First-principles data

r2SCAN run on InBiS, Se substituting for S in a sheet, 1 in 12 finished: E_vac − E_VBM = 5.0 eV
HSE06 run on Li3As(0001) surface (space group No. 194), 3.9 Å slab finished: E_vac − E_VBM = 3.3 eV
r2SCAN+D3(BJ) run on InAlTe3 (space group No. 36) finished: average volume per atom = 32 Å^3/atom
HSE06 run on SrLu2F8 (space group No. 12) finished: average distance between Lu and its 8 nearest neighbours = 2.243 Å
PET-OMat-S (machine-learned potential) run on WAlC2 (space group No. 156), neutral C on the Al site, 36-atom cell, chemical potentials of the pure elements finished: E_form = 4.0 eV
revTPSS run on W2SeTe3 (space group No. 11), nanosheet, 2 monolayers finished: calculated E_gap = 1.0 eV
PBEsol run on TaW2MoP4(11-20) surface (space group No. 187), 6.5 Å slab finished: surface energy = 2.7 J/m2
HSEsol run on Sc3SiSe2 (space group C2/c) finished: electronic density of states near the Fermi level (within about 0.4 eV) = 0.260 states/eV per atom